NdCoGe2 [Cmcm]
functional: DFT-r2SCAN
field gradient Vzz (Co): -1.22 ×10²¹ V/m²
field gradient's asymmetry (Co): 0.62
quadrupole coupling size (Co): 12.4 MHz
highest NQR line (Co): 2.54 MHz

monoclinic Rb3K2AtO6 [C2/m]
functional: DFT-r2SCAN
nearest neighbours (At–O): 2.02 Å
nearest neighbours (K–O): 2.74 Å
nearest neighbours (Rb–O): 2.77 Å

tetragonal CrMnAs [P4/nmm]
functional: r²SCAN + spin-orbit coupling
magnetic anisotropy constant: 0.80 MJ/m³
magnetic anisotropy energy: 0.12 meV per magnetic atom

SrYAl3O7 [Cmm2]
functional: DFT-r2SCAN
distance to the next valence band: 0.03 eV